Computed values

Calculations on an In atom (with a share of the trapped electrons; neighbours O at 2.09, 2.19 and 2.26 Å; nearest metal Ga at 2.71 Å; 2.02 Å from the defect) at an O vacancy holding one H (charge -1; as H on metal; the missing O was bonded to 4 In; nearest metals In at 2.0 Å, In at 2.5 Å, In at 2.5 Å, Ga at 2.7 Å and In at 3.2 Å) in amorphous In-Ga-Zn oxide (In:Ga:Zn = 10:1:1) with r2SCAN (remark: not checked against measurements; a learned potential made the glass; it may ionize in a larger cell; metals trap two of the electrons, and in HSE06 such forms are almost never as stable as charge +1; includes a lasting rearrangement of the glass; without the cell's charged background, about 0.2 eV higher per unit of positive charge; with the core hole its sign may differ) yield an initial-state In 1s core-level binding energy shift relative to the In average in the defect-free film of 0.19 eV and an initial-state ΔBE(In 1s) vs. the same atom without the defect of -0.56 eV.

Calculations on aqueous-phase [Zr(C<sub>8</sub>H<sub>4</sub>O<sub>4</sub>)(OH)<sub>2</sub>(H<sub>2</sub>O)<sub>3</sub>] (capped octahedral, singlet, ligand bound by 2 carboxyl O; ligand, in any protonation state: phthalate) with B3LYP-D4/C-PCM with 12 explicit outer waters yield an average distance from zirconium to the coordinated carboxyl oxygen of 2.199 Å, a mean Zr–O(hydroxo) distance of 2.034 Å, an average Zr–OH₂ bond length of 2.278 Å, a number of hydrogen bonds accepted from the solute by outer-shell water molecules of 6 and a n<sub>HB</sub> accepted from outer-shell waters of 7.

Calculations on a Si atom (bonded to 2 F, and to 3 Cu of the surface) of intact adsorbed SiF2 on clean Cu(111) (surface coverage 1.14 nm⁻²) with r2SCAN+rVV10 yield a d_Si-F of 1.59 Å, a distance from Si to the nearest surface Cu atom of 2.27 Å, a longest Si–Cu bond length to the surface of 2.83 Å and a Δz above the uppermost heavy atom of the adsorbate-free surface of 1.9 Å.

With LAK on r2SCAN geometries, we obtain for an In atom (bonded to 6 O at 2.12 to 2.36 Å) in amorphous In-Ga-Zn oxide (In:Ga:Zn = 2:3:1) (defect-free, quenched sample 3) (remark: such values missed their lab check, which had only other elements; a learned potential made the glass) a QCC C_Q for In-115 of 223 MHz.

Calculations on Ca on Ga's site next to Ca on Ga's site in wurtzite GaN [P63mc] (charge -1, spin 1/2, about Cs symmetry, nucleus: Ga with 4 N at 1.93 to 1.95 Å, 4.66 Å from the atom with the most spin, mean of 2 alike) with PBEsol on HSE06 geometries (remark: the isotropic part lacks core polarization) yield an isotropic hyperfine parameter a(⁶⁹Ga) of -8.96 MHz and a Ga-69 dipolar hyperfine constant A<sub>dip</sub> (A∥ = A<sub>iso</sub> + 2A_dip) of 2.31 MHz.

With ωB97M-V//r2SCAN+rVV10, we obtain for the reaction O-Ta(NMe2)4* + H2O → O-Ta(NMe2)3(OH)* + HNMe2 (co-reactant's ligand exchange; following O-H* + Ta(NMe2)5 → O-Ta(NMe2)4* + HNMe2; the grafted Ta is bonded to one O and one OH of the surface) on a-Ta<sub>2</sub>O<sub>5</sub> with 4.7 OH/nm² (slab model with a 1.27 nm² lateral cell) (remark: r2SCAN+rVV10 missed its lab check on barriers; a barrierless path may exist; one patch of a glass that a learned potential made) a barrier height referenced to the adsorbed state of 0.09 eV, an E<sub>TS</sub> relative to separated reactants of -0.03 eV and an energy barrier of the reverse surface reaction, from adsorbed products of 0.88 eV.

Calculations on the reaction H(g) + NH2* → NH* + H2(g) (abstraction by a radical) at a surface C atom on diamond(001)-2×1 with the rest of the surface covered by H (neighbouring C site occupied by H, cell area 1.01 nm²) with transition-state theory on ωB97M-V//r2SCAN+rVV10 (remark: r2SCAN+rVV10 missed its lab check on barriers) yield a log₁₀ of the rate of crossing the barrier from the gas, per free site, in s⁻¹, at p = 1 Torr and T = 700 °C of 3.2, a log₁₀ of the rate of crossing the barrier from the gas, per free site, in s⁻¹, at p = 1 Torr and T = 900 °C of 3.6 and a log₁₀ of the rate of crossing the barrier from the gas, per free site, in s⁻¹, at p = 1 Torr and T = 1100 °C of 3.9.

Calculations on nickel monoaluminide (NiAl) [Pm-3m, #221] (fully relaxed (110)[1-10] shear deformation) with r2SCAN (remark: past the first instability in r2SCAN) yield a shortest Ni–Ni bond length at peak stress among bonds present in the unstrained crystal of 2.48 Å, a max. Ni-Ni interatomic distance at max. stress (zero-strain neighbor list) of 3.97 Å, a shortest Al–Al bond length at peak stress among bonds present in the unstrained crystal of 2.48 Å, a max. Al-Al interatomic distance at max. stress (zero-strain neighbor list) of 3.97 Å, a smallest nickel–aluminum separation at maximum stress between atoms that were neighbours at zero strain of 2.48 Å and a longest Ni-Al distance at maximum stress among pairs that are neighbours in the undeformed lattice of 2.85 Å.